DFT results

Calculations on the yttrium-yttrium pair (Y_La–Y_La) in A-type lanthanum sesquioxide (charge +1, spin 1/2, about Cs symmetry, nucleus: La with 7 O at 2.33 to 2.93 Å, 2.93 Å from the atom with the most spin) with DD-PBE0 on HSE06 geometries (remark: the isotropic part lacks core polarization) yield an isotropic hyperfine constant a_iso of ¹³⁹La of -1.38 MHz and a lanthanum-139 axial hyperfine parameter b (with A∥ = a + 2b) of 2.34 MHz.